DFT results

Calculations on Cu on Y's site in cubic Y2O3 in Ia-3 (on the 8a site with 6 O neighbours at a mean 2.28 Å) with r²SCAN yield a net atomic charge of Cu from Bader analysis, defect charge state +2 of 1.50 e, a net atomic charge of Cu from Bader analysis, defect charge state +1 of 1.43 e, a net atomic charge of Cu from Bader analysis, defect charge state 0 of 1.39 e, a net atomic charge of Cu from Bader analysis, defect charge state -1 of 1.19 e and a net atomic charge of Cu from Bader analysis, defect charge state -2 of 0.59 e.

With HSE06-D3(BJ)//r2SCAN+rVV10, we obtain for the ligand transfer O* + NbF5 → O-NbF4* + F*, which hands F to a top Cu atom (originally bonded to 3 O) on unpassivated CuO(111) surface (1.39 nm² cell) (remark: not checked against measurements; a higher saddle may lie on the way; r2SCAN+rVV10 distorts this crystal's cell) a reaction barrier with respect to the adsorbed reactant of 0.39 eV, a relative energy of the transition state, with the separated reactants as zero of -2.13 eV and a reverse activation energy of 0.25 eV.

With r2SCAN+rVV10//rev-vdW-DF2, we obtain for Ru(10-15)-adsorbed Ru(CH3C(CH)C(CH2)CH3)(CO)3 (remark: the same calculation in rev-vdW-DF2 missed its lab check) a formation energy (reference phases: Ru(s), CH4(g), H2O(g), H2(g)) of 7.10 eV.

With r²SCAN, we obtain for a freestanding 1.24 nm (111) film of cubic NiSi2 in Fm-3m, #225 (12 atomic layers, both faces Si-terminated and cut 0.78 Å above the next Ni layer) a relaxed interlayer spacing d_1,2 (layers numbered from the top) of 0.708 angstrom, a relaxed interlayer spacing d_2,3 (layers numbered from the top) of 0.697 angstrom and a relaxed interlayer spacing d_3,4 (layers numbered from the top) of 1.585 angstrom.